Computed values

At the PET-OMat-S (machine-learned potential) level, the Ge<sub>3</sub>MoPd<sub>2</sub> (010) surface in Pmc2<sub>1</sub> (t<sub>film</sub> = 9.3 Å) shows a γ<sub>surf</sub> of 1.8 J m⁻².
At the LDA level, the (101) surface of Hf2Au3 in P4/nmm (10.2 Å film) shows a mean density of states in a window of roughly ±0.2 eV centred on E<sub>F</sub> of 0.657 states/eV per atom.
At the rev-vdW-DF2 level, Br<sub>2</sub>La<sub>2</sub>Si in C2/m shows a modulus of rigidity (Hill average) of 13.68 GPa, a VRH Young's modulus of 34.78 GPa and a Poisson's ratio ν<sub>H</sub> in the Hill approximation of 0.271.
According to r2SCAN, ErNiC2 in Amm2 has a mean density of states in a window of roughly ±0.4 eV centred on E<sub>F</sub> of 0.984 states/eV per atom, a near-E<sub>F</sub> spin polarization of -73.18 % and a highest spin moment of any atom of 2.914 μB.
According to PBEsol, the (100) surface of CaScPt2Al in I-4m2 (10.4 Å film) has a mean density of states in a window of roughly ±0.2 eV centred on E<sub>F</sub> of 0.572 states/eV per atom.
At the r2SCAN level, the BGa<sub>4</sub>P<sub>4</sub>Sb (11-20) surface in R3m (t<sub>film</sub> = 5.7 Å) shows a mean density of states in a window of roughly ±0.2 eV centred on E<sub>F</sub> of 0.117 states/eV per atom.
At the PBEsol level, a (110) film of CaLaPdAu (about 10 Å thick, with Ag for the outermost Au) shows an average nearest-neighbor distance ⟨d<sub>NN</sub>⟩ of 2.909 Å, a thickness excluding van der Waals radii of 7.894 Å and a substituent–host nearest-neighbor distance in the film of 3.006 Å.
According to B3PW91, MgO<sub>8</sub>Sn<sub>3</sub>Zn<sub>4</sub> in Pm has a calculated widest band gap in the vicinity of the Fermi level of 3.132 eV and a calculated energy of the lowest unoccupied state relative to the highest occupied state of 3.132 eV.
According to LDA, Pb<sub>4</sub>S<sub>3</sub>Se<sub>2</sub>Sn<sub>4</sub>Te<sub>3</sub> in Pm (remark: doubtful: it includes the strain energy of another functional's geometry) has a ΔE<sub>f</sub> of -0.4 eV/atom.
At the PBEsol+DMFT level, S substituting for P in SrRhPF in P4/nmm (1 in 8) shows a largest long-lived d-shell local moment in the paramagnetic state of 0.080 μB and a largest instantaneous d-shell magnetic moment of 1.160 μB.
According to MS-B86bl, a neutral Zn vacancy (V<sub>Zn</sub>) (next to 3 S and 1 Se) in CdS<sub>2</sub>SeZn<sub>2</sub> in R3m (24-atom cell, chemical potentials of the pure elements) (remark: doubtful: the cell isn't fully relaxed) has a formation energy E<sub>f</sub> of 3.4 eV.
At the HSE03 level, the Ir<sub>3</sub>Pt (11-20) surface in R-3m (t<sub>film</sub> = 6.8 Å) (remark: doubtful: it includes the strain energy of another functional's geometry) shows a γ<sub>surf</sub> of 2.8 J m⁻².